compound; space group; functional; result
trigonal CoGe2Hf2Zn; #156; HSE06; average DOS within approximately ±0.2 eV of the Fermi level 0.436 states/eV per atom
Ti4AgSiN2; P-6m2; PBEsol; "average DOS within approximately ±0.2 eV of the Fermi level 0.438 states/eV per atom; GH 85.53 GPa; VRH-averaged elastic modulus E 220.6 GPa; elastic stiffness constant C11 294.6 GPa; elastic stiffness constant C12 103.1 GPa; elastic stiffness constant C13 117.5 GPa"